Simulation summary

- Sn at the Σ5 (001) twist grain boundary in bcc Mo, substituting on the most compressed Mo site, one solute atom per 0.99 nm²: DFT-r2SCAN (remark: this method missed its lab check) segregation energy ΔE$_{seg}$ from a bulk Mo substitutional site (negative if bound) -0.22 eV
- amorphous Al2SiO5, reaction Si-O + NH3 → Si-NH2 + H-O of one molecule with one Si-O bond, at one 1.66 Å bond picked as typical, with the attacked Si bonded to 4 O, and the leaving O to 1 Si and 2 Al at angles of 106° and 116° to the bond: transition-state theory on r2SCAN+rVV10 (remark: not checked against measurements; a learned potential made the glass; other bonds change too; may be several orders of magnitude too high; the search is unsure in glasses with a metal; includes the molecule's move from another atom, where it may react more easily; the attacked bond doesn't fully break; no tunnelling or back reaction) log10 of the rate constant in s⁻¹ from the pre-reaction complex at 25 °C -31.6
- glassy InGaZnO$_{4}$, Ga atom (bonded to 4 O; 3.55 Å from the defect) at an O vacancy (charge 0; the missing O was bonded to 3 In and 1 Zn; nearest metals In at 1.7 Å, Zn at 1.7 Å, In at 2.3 Å, In at 2.6 Å and Ga at 3.6 Å): HSE06 on r2SCAN geometries (remark: such values missed their lab check; a learned potential made the glass; the sign means little, as η is near 1) ⁷¹Ga quadrupolar coupling constant C_Q 13.8 MHz
- amorphous In-Ga-Zn-O (In:Ga:Zn = 10:1:1), O atom (neighbours In at 2.08 Å (which has 5 O), In at 2.20 Å (5 O), In at 2.27 Å (6 O)), defect-free, quenched sample 1, 1 eV broadening, energy scale calibrated to ZnO's measured peak: r2SCAN with half a core hole (remark: not checked against measurements; a learned potential made the glass) O K-edge XANES peak height (absolute cross section, peak 1 of 4) 1.24 Mb, O K-edge XAS intensity at the top of peak 2 of 4 (as a cross section) 0.83 Mb, σ$_{peak}$ (O K-edge XAS, peak 3 of 4) 0.49 Mb, O K-edge NEXAFS peak height (absolute cross section, 4th of 4 peaks) 0.42 Mb
- H in-diffusion saddle point at the (111)-oriented Rh surface, 1.8 H atoms/nm², between its most stable site on the surface and that up to 2.15 Å deep: rev-vdW-DF2 h_H above the clean-surface top atomic plane -0.30 angstrom, distance between H and the closest Rh atom 1.72 angstrom, Bader charge of the hydrogen atom -0.11 e
- rearranged, initially bare β-Ga$_{2}$O$_{3}$(010) with 7.3 O/nm² each replaced by 2 Cl, reaction O(surface) + Cl2(g) → 2 Cl(surface) + 1/2 O2(g), 1.37 nm² cell: r2SCAN+rVV10 (remark: not checked against measurements; a rebuilt layer, which a real surface needn't reach) mean energy of reaction for building up this coverage from zero -0.98 eV
- fluorine-doped silicate glass (SiOF) with 7 at% F (Si$_{36}$F$_{8}$O$_{68}$ supercell), one H2 molecule, at one cell's bottleneck, in a ring of 11 Si and 11 O atoms, centred 2.19 Å from the nearest atom of the undisturbed glass, closest contact H to O 2.29 Å: r2SCAN+rVV10 (remark: the glass is a bond-switching model) distance covered in the barrier-crossing hop 8.3 angstrom, maximum net displacement of a glass atom in the jump over the barrier 0.1 angstrom, activation energy for that single hop out of the shallower well (coarser computational settings) 0.32 eV, migration energy E$_{m}$ for that individual jump from its deeper side, computed with coarser settings 0.33 eV
- gaseous HfCl4(SMe2)⁺, doublet, cation of: tetrachloro(dimethyl sulfide)hafnium: ωB97X-D3(BJ) θ$_{max}$(Cl–Hf–S) 165 degrees
- clean copper (111) surface, reaction CoCp2 → C10H9Co* + H* (by C-H scission; CoCp2 = bis(cyclopentadienyl)cobalt) at a full inhibitor layer of aniline (bound by aniline → C6H6N* + ½ H2; 5.4 per nm²), less one molecule per cell,, 1.48 nm² cell: optB88-vdW//r2SCAN+rVV10 (remark: not checked against measurements) ΔE, separated reactants → adsorbed products 2.24 eV
- formation of the IrCl⁺/Cl⁻ ion pair in electron collisions with free IrCl$_{2}$ molecules: B2GP-PLYP-D3(BJ)//ωB97X-D3(BJ) (remark: not checked against measurements) thermochemical threshold E$_{th}$(0 K) 9.49 eV
- gas-phase dissociative ionization e⁻ + In(dmp) → In⁺ + dmp + 2 e⁻, dmp: 3-dimethylaminopropyl: r2SCAN-D4//ωB97X-D3(BJ) (remark: not checked against measurements) thermochemical threshold E$_{th}$(0 K) 8.22 eV
- gas-phase reaction Ta(NEt)Et3 → Ta(NEt)Et2 + Et: PBE0-D3(BJ) bond dissociation enthalpy at 298 K 299.7 kJ mol⁻¹, reaction entropy ΔS$_{r}$ (298 K, 1 bar) 174 J/(mol K)
- interstitial C at the asymmetric 22° grain boundary (10 -9 -1 7)/(5 -11 6 7) in hcp Ru, site ranked 31 of 101 from the most stable by a learned potential, 0.84 solute atoms per nm²: DFT-r2SCAN (remark: not checked against measurements; the solute changed the boundary's structure) ΔE$_{seg}$ (reference: solute at its most stable site in bulk Ru, negative = favourable) -1.26 eV
- monoclinic HfO2 [P21/c], interstitial W, charge +1, spin 1/2, about C1 symmetry, nucleus: O with 4 Hf at 2.15 to 2.42 Å and 1 W at 2.20 Å, 2.2 Å from the atom with the most spin: PBEsol on HSE06 geometries ¹⁷O Fermi contact term -6.31 MHz, A$_{dip}$(¹⁷O) (A∥ = A$_{iso}$ + 2A_dip) -3.17 MHz, ¹⁷O nuclear quadrupole coupling e²Qq/h -2.49 MHz, Voronoi spin population of the atom 0.032 electrons
- MgO [#225], oxygen-vacancy-assisted migration of oxygen-site carbon, path: the lowest for long-range travel, charge 0: DFT-PBEsol (remark: a change of spin could lower the barrier; the supercell may bias an open shell's anisotropy; not checked against measurements) lowest eigenvalue of the saddle-point elastic dipole tensor relative to the orientation-averaged ground state (positive for lattice expansion) 4.4 eV, intermediate principal component of the activation elastic dipole, saddle point minus orientation-averaged ground state (positive if it expands the crystal) 5.2 eV, largest eigenvalue of ΔP$_{ij}$ = P$_{ij}$(saddle) − ⟨P$_{ij}$(ground state)⟩ averaged over orientations (positive for lattice expansion) 17.5 eV
- amorphous Al2O3, reaction Al-O + HBr → Al-Br + H-O of one molecule with one Al-O bond, at one 1.77 Å bond picked for a low transition state, with the attacked Al bonded to 4 O, and the leaving O to 3 Al at angles of 91° and 138° to the bond, in the product: r2SCAN+rVV10 (remark: a learned potential made the glass; other bonds change too; the molecule falls apart with no barrier; the attacked bond doesn't fully break) atoms-in-molecules (AIM) charge on the Al undergoing attack 2.50 e, net Bader charge on the departing O -1.51 e, net Bader charge on the reacting molecule's Br -0.79 e, transferred-H Bader charge 0.62 e